compound  system  functional  remark  net Bader charge of the ruthenium atom in the ground state [e]  Bader charge on Ru in the core-hole state, including the charge of the hole [e]
Ru(0001)-p(2×2)-O (θ = 1/4, hcp sites)  surface Ru atom (bonded to H and 9 Ru; 1.2 Å below the adsorbate-free surface's top heavy atom) beside the adsorbed product of the step ZnEt2 → ZnEt* + Et*, θ = 0.99 nm⁻²  r²SCAN on r²SCAN+rVV10 geometries  the product may have lower forms  0.05  -0.23